First-principles data

BC/θ-CuAl2(001) (Al-terminated) was studied in rev-vdW-DF2, where its d_min(B–Al), adsorbate B to surface Al equals 2.14 Å, its d_min(C–Al), adsorbate C to surface Al equals 2.02 Å and its B–C bond length in the adsorbate equals 1.42 Å.
B adatom on Al/Sc-terminated Al3Sc(111) was studied in rev-vdW-DF2 (remark: the surface itself rearranges; an adsorbed atom has sunk below the surface), where its d_min(B–Al), adsorbate B to surface Al equals 2.12 Å and its d_min(B–Sc), adsorbate B to surface Sc equals 2.64 Å.